Simulation summary

| Formula | Case | Functional | Remark | Net Hf growth per cycle (100 °C) [atoms/nm²] | Net Si growth per cycle (100 °C) [atoms/nm²] | Net Hf growth per cycle (200 °C) [atoms/nm²] | Net Si growth per cycle (200 °C) [atoms/nm²] | Net Hf growth per cycle (300 °C) [atoms/nm²] | Net Si growth per cycle (300 °C) [atoms/nm²] |
|---|---|---|---|---|---|---|---|---|---|
| thermal ALD of HfSi on Si-terminated HfSi(210) (axes b < c < a) from HfCpCl3, then Si2H6 | doses: 10 Pa for 2 s then 100 Pa for 10 s, with 5 s purges | a mean-field microkinetic model on optB88-vdW//rev-vdW-DF2 (worse than guessing on published processes) | this model missed its lab check; the model has no sink for the precursor's carbon, so any that stays limits growth; no growth of HfSi, with solid SiC favoured; that may be false, as this functional puts deposition too far uphill | 0.00 | 0.00 | 0.00 | 0.00 | 0.00 | 0.00 |